DFT results

Within DD-PBE0, diffusion of the pair of substitutional Ge and a vacancy on Si sites along the Σ5 (310)[001] symmetric tilt grain boundary in diamond-cubic Si (charge 0) (remark: not checked against measurements; its electronic state is unsure; not relaxed in its magnetic state) is found to have a migration activation energy Ea,m parallel to [001] of 2.46 eV, an excess migration barrier over bulk for the easiest direction of 1.76 eV and a migration barrier in the easiest direction minus the bulk's, plus the segregation energy of 0.13 eV.
Migration of the O_C–Va_C pair in 4H-silicon carbide (path: the lowest for long-range travel within one plane, charge +2) was studied in DFT-PBEsol (remark: not checked against measurements), where its diffusion barrier equals 3.72 eV.